Calculated properties

Mg5CuO6 (Cmmm) (at 5 GPa) was studied in r²SCAN, where its volume equals 9.0 Å³ per atom.
PdCuAl2 (P-3m1) (using the AuCuAl2 cell parameters) was studied in PET-OMAD-S (machine-learned potential), where its lowest optical phonon at the zone centre (negative if imaginary) equals 125.8 cm⁻¹.
Within PBE+D3(BJ), 1T-HfSe2 (P-3m1) ((0001) in-plane biaxial strain of -2%) is found to have a volume of 23.4 Å³ per atom.
RuTaTe4 (P2/m) was studied in LDA (remark: doubtful: it includes the strain energy of another functional's geometry), where its formation energy equals -0.15 eV per atom.
CoGe2NiSi4 (Pm) was studied in MACE-MPA-0 (machine-learned potential), where its lowest optical phonon at the zone centre (negative if imaginary) equals 41.85 cm⁻¹.
Within TPSS, CuGa5Se8 (F-43m) (using the CuAl5Se8 cell parameters) is found to have a density of states within about 0.4 eV of the Fermi level of 0.220 states/eV per atom.
cubic spinel CdIn2O4 ((001) in-plane biaxial strain of +2.4%) was studied in RPBE, where its calculated smallest direct gap equals 0.958 eV.
Within MACE-MPA-0 (machine-learned potential), Cs2AuAsI6 (P4/mmm) is found to have an elastic constant C44 of 5.04 GPa, a Poisson's ratio (Hill average) of 0.276, a longitudinal speed of sound in a polycrystal of 2.324 km/s, a transverse speed of sound in a polycrystal of 1.293 km/s and an elastic Debye temperature of 122.6 K.
Within MACE-MPA-0 (machine-learned potential), ordered Ge0.9Si0.1 (R3m) is found to have a lowest optical phonon at the zone centre (negative if imaginary) of 49.03 cm⁻¹.
Within HSE, Mo2SSe3 (Imm2) is found to have a calculated band gap of 1.23 eV.
Within GGA-PBEsol, Co4InBi (P-6m2) is found to have a magnetic moment of 0.61 μB per atom.
ordered W0.5Mo0.5O3 (P21) ((001) in-plane biaxial strain of +1.6%) was studied in WC, where its energy relative to the unstrained cell equals 1.349 meV/atom and its mean in-plane stress, positive in tension equals 1.424 GPa.